DFT (r2SCAN) predicts that C9RbTa9 (space group P4/mmm, tetragonal) has a volumetric mass density of 12.60 g/cc, an E_compound − E_competing phases of 101 meV/atom, an energy of cohesion of 7.97 eV/atom and a DOS at EF of 0.28 per eV per atom.
r2SCAN+rVV10 gives CuHgITe (space group Pna21, orthorhombic) a volumetric mass density of 7.03 g/cc, an E_compound − E_competing phases of 35 meV/atom and an energy of cohesion of 2.39 eV/atom.
DFT (r2SCAN) gives Ge8V7Zr8 (space group P-4m2, tetragonal) a volumetric mass density of 6.81 g/cc, an energy of cohesion of 5.43 eV/atom and a DOS at EF of 0.443 per eV per atom.
DFT (PBEsol) predicts that AlNiY (space group Pnma, orthorhombic) has a volumetric mass density of 5.49 g/cc, an E_compound − E_competing phases of -14 meV/atom and a DOS at EF of 0.56 per eV per atom.
DFT (r2SCAN) predicts that GaO4Pa (space group P2/c, monoclinic) has a volumetric mass density of 8.61 g/cc, an E_compound − E_competing phases of 36 meV/atom and an energy of cohesion of 6.51 eV/atom.
DFT (PBEsol) predicts that A15 GeTa3 has a volumetric mass density of 15.25 g/cc, an E_compound − E_competing phases of 118 meV/atom and a DOS at EF of 1.31 per eV per atom. Experimentally, GeTa3 (Fe3P type, I-4) has a density of 14.83 g/cm³ (X-ray density, X-ray powder diffraction).
r2SCAN+rVV10 predicts that As7Hg7P6W (space group R3, rhombohedral) has a volumetric mass density of 7.61 g/cc, an E_compound − E_competing phases of 265 meV/atom and an energy of cohesion of 2.49 eV/atom.
DFT (r2SCAN) predicts that AlAsCaCdSi (space group P3m1, trigonal) has a volumetric mass density of 4.14 g/cc, an E_compound − E_competing phases of 108 meV/atom and an energy of cohesion of 3.36 eV/atom.
r2SCAN+U gives MgNi4O8 (space group R-3m, rhombohedral) a volumetric mass density of 4.76 g/cc and an E_compound − E_competing phases of 55 meV/atom.
DFT (r2SCAN) gives AlB4Hf2Ti (space group P63/mmc, hexagonal) a volumetric mass density of 8.35 g/cc, an energy of cohesion of 6.61 eV/atom and a DOS at EF of 0.271 per eV per atom.
DFT (r2SCAN) predicts that Sc3Hf4TaN8 (space group R-3m) has a volumetric mass density of 10.47 g/cc, an E_compound − E_competing phases of 48 meV/atom, an energy of cohesion of 7.19 eV/atom and a DOS at EF of 0.26 per eV per atom.
DFT (r2SCAN) gives GaHgPt2 (space group P4/mmm, tetragonal) a volumetric mass density of 16.88 g/cc, an E_compound − E_competing phases of 105 meV/atom, an energy of cohesion of 4.02 eV/atom and a DOS at EF of 0.25 per eV per atom.
r2SCAN+rVV10 gives Al2SeTe2 (space group Cmc21, orthorhombic) a volumetric mass density of 4.31 g/cc, an E_compound − E_competing phases of 35 meV/atom and an energy of cohesion of 3.68 eV/atom.
DFT (r2SCAN) predicts that CaGaI3 (space group Pnma, orthorhombic) has a volumetric mass density of 3.94 g/cc, an E_compound − E_competing phases of 63 meV/atom and an energy of cohesion of 2.96 eV/atom.
DFT (r2SCAN) gives Pd2GaGe (space group P21/m) a volumetric mass density of 9.29 g/cc, an E_compound − E_competing phases of 25 meV/atom, an energy of cohesion of 4.24 eV/atom and a DOS at EF of 0.30 per eV per atom.
DFT (r2SCAN) gives C5La3Nb4 (space group Immm, orthorhombic) a volumetric mass density of 6.53 g/cc, an E_compound − E_competing phases of 92 meV/atom, an energy of cohesion of 6.72 eV/atom and a DOS at EF of 0.55 per eV per atom.
DFT (r2SCAN) gives Ca2O5Pd3 (space group P42/nmc, tetragonal) a volumetric mass density of 6.57 g/cc, an E_compound − E_competing phases of 73 meV/atom and an energy of cohesion of 4.72 eV/atom.
DFT (r2SCAN) gives HfZr3O8 (space group P-1) a volumetric mass density of 6.85 g/cc, an E_compound − E_competing phases of 1 meV/atom and an energy of cohesion of 7.60 eV/atom.
r2SCAN+rVV10 predicts that C9Cs4O6Zr12 (space group P-3, trigonal) has a volumetric mass density of 3.80 g/cc and an energy of cohesion of 6.87 eV/atom.
DFT (r2SCAN) predicts that GaISe (space group I41/a, tetragonal) has a volumetric mass density of 4.30 g/cc, an E_compound − E_competing phases of -37 meV/atom and an energy of cohesion of 2.89 eV/atom. Experiment gives GaISe (phase not stated) a density of 4.23 g/cm³.
DFT (r2SCAN) gives CuO4ScZn2 (space group P-3m1, trigonal) a volumetric mass density of 5.14 g/cc, an E_compound − E_competing phases of 10 meV/atom and an energy of cohesion of 4.89 eV/atom.
DFT (r2SCAN) gives C3Sn2TaTi3 (space group P21/m, monoclinic) a volumetric mass density of 7.82 g/cc, an energy of cohesion of 6.43 eV/atom and a DOS at EF of 0.343 per eV per atom.
r2SCAN+U gives CuLa8Ni3O16 (space group C2/m, monoclinic) a volumetric mass density of 6.96 g/cc and an E_compound − E_competing phases of 18 meV/atom.
r2SCAN+rVV10 predicts that Ag14Te (space group P4/nmm) has a volumetric mass density of 10.18 g/cc, an E_compound − E_competing phases of 8 meV/atom, an energy of cohesion of 3.13 eV/atom and a DOS at EF of 0.28 per eV per atom.
r2SCAN+D4 gives zavaritskite (bismuthyl fluoride) (space group P4/nmm, tetragonal) a volumetric mass density of 9.40 g/cc and an E_compound − E_competing phases of -28 meV/atom. When it is measured, the density is 9 g/cm³ (zavaritskite, synthetic).
r2SCAN+rVV10 gives lithium aluminum ditelluride (LiAlTe2) (space group Pna21, orthorhombic) a volumetric mass density of 4.03 g/cc, an E_compound − E_competing phases of -53 meV/atom and an energy of cohesion of 3.42 eV/atom.
DFT (r2SCAN) gives Mg3N4Y2 (space group P63/mmc, hexagonal) a volumetric mass density of 4.20 g/cc, an E_compound − E_competing phases of 39 meV/atom and an energy of cohesion of 4.96 eV/atom.
r2SCAN+rVV10 predicts that Cs2Ni33Ge15 (space group P-3m1) has a volumetric mass density of 8.25 g/cc, an E_compound − E_competing phases of 34 meV/atom, an energy of cohesion of 4.73 eV/atom and a DOS at EF of 0.50 per eV per atom.
DFT (r2SCAN) predicts that AsHfNi (space group P-6m2, hexagonal) (spin-paired calculation) has a volumetric mass density of 11.18 g/cc, an energy of cohesion of 5.50 eV/atom and a DOS at EF of 0.56 per eV per atom.
DFT (r2SCAN) predicts that Be24Hf6O42Pb5Sr (space group P31m, trigonal) has a volumetric mass density of 6.98 g/cc and an energy of cohesion of 6.32 eV/atom.
DFT (r2SCAN) predicts that NaCaAu2As2 (space group P-6m2) has a volumetric mass density of 7.35 g/cc, an energy of cohesion of 3.30 eV/atom and a DOS at EF of 0.32 per eV per atom.
r2SCAN+rVV10 gives Se3TeW2 (space group P3m1, trigonal) a volumetric mass density of 9.29 g/cc, an E_compound − E_competing phases of 32 meV/atom and an energy of cohesion of 5.02 eV/atom.